Computed values

Crystal, Case, Method, Remark, Energy of the substitutional Al above the most stable state of Al there [eV]
Al diffusion along the coincidence-site-lattice interface between Rh(111) and O-terminated α-quartz SiO2(0001), "matched at 13:4 surface cells, rotated by 13.9°, SiO2 strained by -1.5% and -1.5%", DFT-r2SCAN, this method missed its lab check; an idealized interface, 0.00